Simulation summary

Task: estimate the r2SCAN meta-GGA result for an interstitial B solute at the symmetric Σ5 (210) grain boundary with tilt axis [001] in CsCl-structure NiAl (number of solute atoms per unit GB area = 2.73 nm⁻²).
Answer: shortest B-Ni distance 2.04 Å, shortest B-Al distance 2.18 Å, Bader charge of the B solute -1.28 e and expansion normal to the boundary, relative to the clean one 0.11 Å